DFT results

1. bare Si(100), with buckled dimers (p(2×2)) versus amorphous Si3N4 with 4.3 NH2 and 4.3 NH per nm², initial uptake of GeH4 with no inhibitor, precursor gas at 10 Pa: transition-state theory on HSE06-D3(BJ)//r2SCAN+rVV10 (no better than guessing on published processes) (remark: r2SCAN+rVV10 missed its lab check on sticking probabilities; first steps on ideal surfaces, not a film's selectivity; one patch of a glass that a learned potential made; the limits are for a further step that takes 1 s or no time; the slab has a lower form; this approach missed its lab check on selectivity; uptake on bare Si may be too low) log10 relative uptake rate (bare Si vs. Si3N4, 400 °C, lower limit) 6.3, log10 relative uptake rate (bare Si vs. Si3N4, 500 °C, lower limit) 5.5, log10 relative uptake rate (bare Si vs. Si3N4, 600 °C, lower limit) 4.5, upper limit of the log10 uptake rate ratio, bare Si vs. Si3N4, at 400 °C 13.1, upper limit of the log10 uptake rate ratio, bare Si vs. Si3N4, at 500 °C 11.5, upper limit of the log10 uptake rate ratio, bare Si vs. Si3N4, at 600 °C 9.9